* hexagonal molybdenum phosphide, +1.5% biaxial strain parallel to (0001): DFT-r2SCAN resistivity–mean free path product in the basal plane 12.99 10⁻¹⁶ Ω m², ρ0 × λ (∥ c) 9.330 10⁻¹⁶ Ω m², strain energy 7.934 meV per atom, mean in-plane normal stress in the tension-positive convention 5.683 GPa
* GeS2Se6Sn3 [P3m1], -1.6% biaxial strain parallel to (0001): MACE-MPA-0+D3(BJ) (machine-learned potential) frequency of the lowest Γ-point optical mode (negative values denote imaginary frequencies) 15.64 cm^-1
* RhCu5 intermetallic [Cmmm]: PET-MAD-S 1.6 (machine-learned potential) frequency of the lowest Γ-point optical mode (negative values denote imaginary frequencies) 139.1 cm^-1
* GePb5Sn2 [Pm], (001)-plane biaxial strain: +4.5%, cell clamped out of plane: DFT-r2SCAN (remark: without LO-TO splitting) highest optical phonon frequency at Γ 155 cm^-1
* calcium nitride (Ca3N2) [P-3m1]: AM05 frequency of the lowest Γ-point optical mode (negative values denote imaginary frequencies) 120.4 cm^-1
* ZrNbV4 [F-43m]: DFT-r2SCAN atomic volume 15.7 A^3/atom
* indium gallium sulfide In3GaS4 [Pm]: DFT-PBEsol conduction-band effective mass 0.26 m_0
* cubic aluminum phosphide, +3.6% strain applied along the [111] axis: DFT (LDA) (remark: without LO-TO splitting) highest optical phonon frequency at Γ 433 cm^-1 [experimental value: unstrained AlP (F-43m): zone-centre TO phonon = 54.6 meV (300 K)]
* CoAl4 intermetallic [I4/mmm], sheared by +2.25% between the [110] and [001] axes: optB88-vdW theoretical band gap Eg 0.00 eV
* BrI2PZn3 [Pm]: HISS+SOC theoretical minimum direct band gap 3.249 eV
* ruthenium tetroxide (RuO4) [C2/c], external pressure of 3 GPa: BEEF-vdW (remark: without LO-TO splitting) highest optical phonon frequency at Γ 951 cm^-1
* nickel boride NiB2 [P63/mmc]: HSEsol frequency of the lowest Γ-point optical mode (negative values denote imaginary frequencies) 224.6 cm^-1